Compound & Symmetry & measured & Theory & Computed E_gap [eV] \\
\hline
TeS & P3121 & - & HSE06 hybrid DFT & 1.21 \\
D022 vanadium trialuminide & - & - & HSE06 hybrid DFT & 0.00 \\
Ta3VSb12O32 & P1 & - & HSE06 hybrid DFT & 2.48 \\
In3SbSe6 & C2/m & - & HSE06 with spin-orbit coupling & 0.43 \\
Y6ZrN6F2 & R-3m & - & r2SCAN+rVV10 & 0.00 \\
LiPtRhO4 & P2/m & - & DD-RSH-CAM with spin-orbit coupling & 3.75 \\
MgMo3S4 & P-1 & - & HSE06 hybrid DFT & 2.06 \\
BaPbMgTeO6 & F-43m & - & DD-r2SCANH with spin-orbit coupling & 5.15 \\
TiGe2O6 & P42/mnm & - & an optimally tuned hybrid with spin-orbit coupling & 3.80 \\
rock-salt ThN & Fm-3m & - & r2SCAN+rVV10 & 0.00 \\
Gd3Lu4ScH8O8 & P-4m2 & - & r2SCAN meta-GGA & 3.22 \\
IrN4F2 & I41/a & - & HSE06 hybrid DFT & 3.23 \\
SrGeSF & R-3m & - & r2SCAN meta-GGA & 0.00 \\
MgCd2ZnTe4 & I-4 & - & HSE06 hybrid DFT & 2.08 \\
Be3BN3 & P63mc & - & DD-RSH-CAM & 6.23 \\
Ca3Sn2As2Se2 & R-3m & - & r2SCAN+rVV10 & 0.57 \\
Cs2YBiS4 & P2/c & - & HSE06 hybrid DFT & 3.01 \\
Li8HfO6 & R-3 & - & r2SCAN meta-GGA & 6.04 \\
Sr3SnNb8O24 & P-1 & - & HSE06 hybrid DFT & 3.16 \\
Ba7ZnFe8As16O44 & Pm & - & r2SCAN+U & 2.79 \\
Li3CuAl4Si8O24 & P2 & - & HSE06 hybrid DFT & 4.55 \\
CaCdIn(OH)S3 & R3m & - & HSE06+D3 & 2.03 \\
MgBeSe2 & I-42d & - & HSE06 hybrid DFT & 3.65 \\
Bi2O3 (bismuth(III) oxide) & P-1 & Bi2O3 (phase not stated): band gap = 2.8 eV (n-type electrode) & r2SCAN meta-GGA & 2.82 \\